First-principles data

Calculations on neutral antisite molybdenum on the tungsten sublattice in WMoSTe₃ in P3m1, #156 (pure-element reservoirs, 24-atom supercell) with SCAN (remark: doubtful: it includes the strain energy of another functional's geometry) yield an energy of formation of -0.65 eV. Calculations on a neutral nitrogen vacancy defect (site 4 of 4) in Sn₃N₄ in P31c, #159 (28-site supercell, μ_Sn at the Sn-rich limit) with LAK (remark: doubtful: it includes the strain energy of another functional's geometry) yield an energy of formation of 2.04 eV. Calculations on the neutral vacancy in trigonal Se (pure-element reservoirs, 27-atom supercell) with r2SCAN+D3(BJ)-ATM (remark: doubtful: it relaxed to a cell whose proportions differ from the given one's by over 8%) yield an energy of formation of 1.39 eV. Calculations on a neutral native germanium interstitial in ordered Si₀.₁₂₅Ge₀.₈₇₅ in Cm, #8 (32-site supercell, μ_Si at the Si-rich limit) with PET-MAD-S 1.6 (machine-learned potential) yield an energy of formation of 3.40 eV. Calculations on neutral antisite palladium on the nickel sublattice in PdNiSi₂ in Pmn2₁, #31 (pure-element reservoirs, 32-atom supercell) with SevenNet-l3i5 (machine-learned potential) yield an energy of formation of -0.06 eV. With DFT-PBEsol, we obtain for a neutral fluorine vacancy defect (2-fold site) in TlAlF₄ in I4/mcm, #140 (pure-element reservoirs, 24-atom supercell) an energy of formation of 6.59 eV. With DFT-PBE, we obtain for neutral lithium at an interstitial site in MgCdSn₂O₆ in R3, #146 (pure-element reservoirs, 40-atom supercell) an energy of formation of -0.58 eV. With DFT-PBE, we obtain for neutral antisite phosphorus on the gallium sublattice in 2H-GaP (36-site supercell, μ_Ga at the Ga-rich limit) an energy of formation of 3.46 eV. Calculations on neutral antisite tungsten on the titanium sublattice in WTiC₂ in R-3m, #166 (pure-element reservoirs, 28-atom supercell) with LAK (remark: doubtful: it includes the strain energy of another functional's geometry) yield an energy of formation of 3.02 eV. With DFT-PBEsol, we obtain for a neutral Ru vacancy (site 4 of 4) in MoRu7 in Cmm2 (32-atom cell, Mo-rich) an energy of formation of 3.51 eV. With DFT-r2SCAN, we obtain for a neutral oxygen vacancy defect in a sheet of MgTiO₃ (pure-element reservoirs, 30-atom supercell) (remark: doubtful) an energy of formation of 6.23 eV. Calculations on a neutral tellurium vacancy defect (site 2 of 2) in ScTe in P6₃/mmc, #194 (32-site supercell, μ_Te at the Te-rich limit) with MACE-MPA-0 (machine-learned potential) yield an energy of formation of 2.93 eV. Calculations on a neutral Te vacancy (site 4 of 5) in Sb4SeTe5 in P1 (30-atom cell, from the pure elements) with PBE+D3(BJ) yield an energy of formation of 1.49 eV. With PBE+D4, we obtain for a neutral In vacancy (site 2 of 3) in InGaAsSb in Pm (24-atom cell, from the pure elements) (remark: doubtful: it includes the strain energy of another functional's geometry) an energy of formation of 2.49 eV. With PBEsol+D3(BJ), we obtain for neutral hydrogen at an interstitial site in ordered In₀.₈₇₅Al₀.₁₂₅N in P-42m, #111 (pure-element reservoirs, 32-atom supercell) (remark: doubtful: it includes the strain energy of another functional's geometry) an energy of formation of 0.47 eV. Calculations on neutral fluorine at an interstitial site in ordered Cd₀.₅Zn₀.₅O in P-4m2, #115 (pure-element reservoirs, 32-atom supercell) with DFT (LDA) yield an energy of formation of -0.87 eV.